{"formula": "Bi2NiPtO6", "sg": "R3", "xc": "r²SCAN+U", "u_rms,∥c(O, 298 K) [angstrom]": 0.088, "r.m.s. amplitude of thermal vibration of O transverse to the c-axis at T = 298 K [angstrom]": 0.085}
{"formula": "Sr6TiO8", "sg": "Fm-3m", "case": "holes", "xc": "HSE06 + SOC", "thermopower at 900 K for a doping level of 1e+18 cm⁻³ [uV/K]": 855, "thermopower at 900 K for a doping level of 1e+19 cm⁻³ [uV/K]": 656, "thermopower at 900 K for a doping level of 1e+20 cm⁻³ [uV/K]": 458, "thermopower at 900 K for a doping level of 1e+21 cm⁻³ [uV/K]": 260}
{"formula": "CrNi6Au", "sg": "P4/mmm", "xc": "DFT-r2SCAN", "abs(C_Q) for Au [MHz]": 26.2, "highest NQR transition frequency for Au [MHz]": 13.1}
{"formula": "MgMnHfS4", "sg": "Imma", "xc": "r²SCAN + SOC", "manganese orbital moment m_orb for S ∥ c [Bohr magnetons]": 0.005, "m_orb(Mn) for M ∥ b [Bohr magnetons]": 0.004}
{"formula": "Pt5GaSi", "sg": "P4/mmm", "xc": "DFT-r2SCAN", "electric field gradient V_zz at Si [×10²¹ V/m²]": 0.44}
{"formula": "Ag2Te2O7", "sg": "Imma", "xc": "HSE06 + SOC", "remark": "The holes are so heavy that they may hop rather than move in bands, which the calculation assumes", "Seebeck coefficient along a at zero doping and T = 600 K [uV/K]": -521, "Seebeck coefficient along a at zero doping and T = 900 K [uV/K]": -360, "intrinsic S_bb(600 K) [uV/K]": -475, "intrinsic S_bb(900 K) [uV/K]": -338, "thermopower S (undoped, c direction, 600 K) [uV/K]": -487, "thermopower S (undoped, c direction, 900 K) [uV/K]": -352}
{"formula": "Y3TaO7", "sg": "C2221", "case": "N_O, 4b site (0, 0.43, 0.25), under growth conditions most favorable to the defect", "xc": "r²SCAN with HSE06 band edges", "ΔH_f (E_F = E_VBM + E_g/2) [eV]": 0.83}
{"formula": "LaIr3Pd2", "sg": "P6/mmm", "xc": "DFT-r2SCAN", "electric field gradient V_zz at Ir [×10²¹ V/m²]": -12.0, "electric field gradient asymmetry η at the iridium nucleus": 0.08}